{"formula": "D019 Co₃Mo", "xc": "TM", "D(E) averaged from about 0.2 eV below to about 0.2 eV above EF [states/eV per atom]": 0.728, "spin polarization P close to the Fermi level [%]": 3.56, "largest on-site spin moment [μB]": 0.485}
{"formula": "Ba₃GaIn₂Mg₃", "sg": "P6̄2m", "case": "+3% equibiaxial strain in (112̄0)", "xc": "HSE03", "D(E) averaged from about 0.2 eV below to about 0.2 eV above EF [states/eV per atom]": 0.824, "average in-plane stress (σxx + σyy)/2 (tensile > 0) [GPa]": 1.199}